| Crystal | Case | Functional | Remark | Result |
|---|---|---|---|---|
| cleavage of CH3OH* into CH3* and OH* on IrSi(011) terminated by Si (axis convention b < a < c) | - | r²SCAN+rVV10//rev-vdW-DF2 | the same calculation in rev-vdW-DF2 missed its lab check | activation barrier from the adsorbed reactant 1.10 eV; energy of the transition state relative to the gas-phase reactant -0.09 eV |
| *SiCl2N(CH3)2 → *SiClN(CH3)2 + *Cl on C54-TiSi2(111) (Si-terminated) | - | rev-vdW-DF2 | this method missed its lab check | activation barrier from the adsorbed reactant 0.63 eV |
| dissociation of adsorbed HF into F* and H* on Mo(321) at a F precoverage of 10.8 nm⁻² | 1.11 nm² cell | RPBE//rev-vdW-DF2 | the barrier may be too high, as the path starts above the reactants' lowest state | activation barrier from the adsorbed reactant 0.87 eV; reverse activation barrier from the separately adsorbed products 1.23 eV; energy of the transition state relative to the gas-phase reactant 0.88 eV |
| the reaction SiHN(CH3)2* → SiN(CH3)2* + H* on Si-terminated ZrSi2(021) (axes c < a < b) | - | rev-vdW-DF2 | this method missed its lab check | activation barrier from the adsorbed reactant 0.26 eV |